Calculated properties

ZrNBr (Pmmn) was studied in PBE+D3(BJ), where its lowest q = 0 optical phonon frequency ν_opt (minus sign if imaginary) equals 53.91 cm⁻¹, its orientationally averaged electronic relative permittivity εr,∞ equals 5.793 and its directionally averaged long-wavelength refractive index equals 2.407.
ZrMoCN (P3m1) was studied in MACE-MPA-0 (machine-learned potential), where its lowest q = 0 optical phonon frequency ν_opt (minus sign if imaginary) equals 63.01 cm⁻¹.
YTaS4 (P-4m2) was studied in MACE-MPA-0 (machine-learned potential), where its lowest q = 0 optical phonon frequency ν_opt (minus sign if imaginary) equals -26.01 cm⁻¹.
Zn2SeTe (P3m1) (+0.75% (11-20) biaxial strain) was studied in GGA-PBE, where its lowest q = 0 optical phonon frequency ν_opt (minus sign if imaginary) equals 44.57 cm⁻¹.
chalcopyrite NaPN2 (I-42d) (-2.4% biaxial strain in the (001) plane) was studied in GGA-PBEsol, where its lowest q = 0 optical phonon frequency ν_opt (minus sign if imaginary) equals 160.1 cm⁻¹, its orientationally averaged electronic relative permittivity εr,∞ equals 4.008, its directionally averaged long-wavelength refractive index equals 2.002 and its optical anisotropy Δn (ne − no) equals 0.022.
GaKO2 (P6_3/mmc) was studied in SevenNet-0 (machine-learned potential), where its lowest q = 0 optical phonon frequency ν_opt (minus sign if imaginary) equals -125.4 cm⁻¹.
MoNi (P4/mmm) was studied in MACE-MPA-0 (machine-learned potential), where its lowest q = 0 optical phonon frequency ν_opt (minus sign if imaginary) equals 98.07 cm⁻¹.
Within PET-OMAD-S (machine-learned potential), ZrTa2TiSi4 (Pmm2) (remark: doubtful: it relaxed to a cell whose proportions differ from the given one's by over 8%) is found to have a lowest q = 0 optical phonon frequency ν_opt (minus sign if imaginary) of 61.68 cm⁻¹.
MgCdSc4Se8 (F-43m) was studied in PET-OMat-S (machine-learned potential), where its lowest q = 0 optical phonon frequency ν_opt (minus sign if imaginary) equals 63.84 cm⁻¹.
TaWAl6 (C2/m) was studied in PET-MAD-S 1.6 (machine-learned potential), where its lowest q = 0 optical phonon frequency ν_opt (minus sign if imaginary) equals 120.7 cm⁻¹.
LaTiSc2O6 (I-42m) was studied in MACE-MPA-0 (machine-learned potential), where its lowest q = 0 optical phonon frequency ν_opt (minus sign if imaginary) equals -258.9 cm⁻¹.
Within PBE+D3(BJ), a sheet of BSb is found to have a lowest q = 0 optical phonon frequency ν_opt (minus sign if imaginary) of 99.52 cm⁻¹.
Mg4GeSiO8 (F-43m) was studied in rigid-ion Morse (force field), where its lowest q = 0 optical phonon frequency ν_opt (minus sign if imaginary) equals 214.6 cm⁻¹.
Within LAK, hexagonal-diamond Ge ((0001) plane strained biaxially by +3.6%, remaining dimensions unchanged) is found to have a lowest q = 0 optical phonon frequency ν_opt (minus sign if imaginary) of 62.84 cm⁻¹.
HfAlC2 (R-3m) was studied in PW91, where its lowest q = 0 optical phonon frequency ν_opt (minus sign if imaginary) equals 174.2 cm⁻¹.
Within GGA-PBE, a two-dimensional structure of Pt3Te2 (ε_biax = -2% in plane) is found to have a lowest q = 0 optical phonon frequency ν_opt (minus sign if imaginary) of 36.79 cm⁻¹.